According to PBEsol ΔSCF on r²SCAN+rVV10 geometries, a surface Al atom (bonded to F and 3 N; 1.7 Å below the adsorbate-free surface's top heavy atom; one of 2 alike) beside reacted GaMe3 (split into C2H6Ga (on Al and F) and CH3 (on Al)) on AlN (0001) face with adsorbed fluorine (F/top-layer Al atomic ratio = 0.75) (1.00 nm⁻² coverage) (remark: its lab check passed, but had no case like this; the slab has an unscreened polarization field; the slab's own field lowers the top's lines by roughly 0.55 eV against the substrate's; its calibration, in a metal, may not carry over; other products may be lower) has a core-level Al 2p3/2 binding energy (from the vacuum level of the adsorbate-free surface, calibrated to one measured line) of 79.37 eV.